Calculated properties

With HSE06, we obtain for LiHgAsO4 (space group #62) a computed direct band gap of 2.49 eV.